DFT results

formula & symmetry & system & method & remark & result \\
\hline
trigonal ordered InSe0.75S0.25 & P3m1 & neutral V_Se center (site 2 of 3), 32-atom supercell, elemental reference states & PBE+D3(BJ) & - & formation energy E_f 2.28 eV \\
cubic Ag3AsS4 & P-43m & Bi_As center, sublattice concentration 1/4 & DFT (PBE) & doubtful & DOS near EF (about ±0.4 eV) 0.322 states/eV per atom \\